{"compound": "Mg3RhZn", "space_group": "Pmmn", "method": "DFT-r2SCAN", "real part of the dielectric function at 633 nm": -10, "imaginary part of the relative permittivity at 633 nm": 19}
{"compound": "orthorhombic GeP2", "space_group": "Pbam, #55", "method": "r2SCAN+rVV10", "electron effective mass parallel to the layers [m0]": 0.25, "density-of-states mass of conduction electrons [m0]": 0.97, "300 K effective density of conduction-band states NC [cm^-3]": 2.4e+19, "energy separation between the two lowest conduction bands [eV]": 0.00, "mh* [m0]": 0.62, "in-plane hole effective mass [m0]": 0.57}
{"compound": "cubic Mg24Lu5", "space_group": "I-43m, #217", "method": "DFT-r2SCAN", "N(EF) [per eV per atom]": 0.59}
{"compound": "triclinic C13HF9N2", "space_group": "P-1, #2", "method": "r2SCAN+rVV10", "energy above the convex hull [meV atom⁻¹]": 326, "cohesive energy Ec [eV atom⁻¹]": 5.43, "crystallographic density Dx [g/cm^3]": 2.13}
{"compound": "triclinic V5MgO10", "space_group": "P1, #1", "method": "r2SCAN+U shifted to the HSE06 gap", "theoretical energy difference ΔE (absorption onset minus band gap) [eV]": 0.17, "optical absorption edge at 10 μm⁻¹ (direct transitions only) [eV]": 1.92, "photovoltaic efficiency limit of a 0.5 μm film from direct optical transitions [%]": 22.6}
{"compound": "KUSiO5(OH)", "space_group": "P21", "method": "DFT-r2SCAN", "3p orbital population per K atom (occupied states)": 6.0, "mean energy of the filled potassium 3p states measured from the valence band edge [eV]": -11.31, "6d orbital population per U atom (occupied states)": 1.7, "mean energy of the filled uranium 6d states measured from the valence band edge [eV]": -3.20, "5f orbital population per U atom (occupied states)": 2.5, "mean energy of the filled uranium 5f states measured from the valence band edge [eV]": -1.68}
{"compound": "monoclinic Pt8RhV2", "space_group": "C2/m, #12", "method": "DFT-r2SCAN", "magnetization [T]": 0.12, "spin polarization of the density of states at the Fermi level [%]": 30}
{"compound": "VW2Ru9", "space_group": "P4/mmm", "method": "DFT-r2SCAN", "D(EF) with spin-orbit interaction [per eV per atom]": 0.90, "cohesion energy calculated with SO coupling [eV atom⁻¹]": 6.26}